Calculated properties

compound  case  theory  remark  result
Co(0001) (clean surface)  ordered monolayer of the phosphonic acid C11H26NO3P (R-PO(OH)2 → RPO3H* + ½ H2, R = 11-aminoundecyl)  r2SCAN+rVV10 on rev-vdW-DF2 geometries  this kind of calculation missed its lab check  packing density with the lowest energy per molecule (out of 3.17, 3.81 and 4.76) 3.81 molecules/nm²
bare wurtzite ZnO(101̄0)  ordered monolayer of the carboxylic acid C11H5F17O2 (R-COOH → RCOO* + H*, R = 1H,1H,2H,2H-perfluorodecyl, H* on a surface anion)  optB88-vdW on rev-vdW-DF2 geometries  this kind of calculation missed its lab check  packing density with the lowest energy per molecule (out of 1.99, 2.39 and 2.98) 2.39 molecules/nm²